Compound & System & Theory & Remark & Valence-band maximum relative to that of the wurtzite phase, aligned at the anions [eV] & CBM offset from the wurtzite phase with alignment at the anions [eV] \\
\hline
rock salt GaN with Be on 4.17% of the cation sites and Sn on 4.17% of the cation sites & stress-free, one quasi-random Ga44Be2Sn2N48 cell & HSE06 on r²SCAN+rVV10 geometries & not checked against measurements & 0.06 & -1.02 \\
layered hexagonal phase of GaN containing beryllium at 16.7% and titanium at 16.7% of the cation sites, constrained to stay flat & σ = 0, single SQS configuration, Ga₃₂Be₈Ti₈N₄₈ & HSE06 on r²SCAN+rVV10 geometries & not checked against measurements & 0.80 & -0.15 \\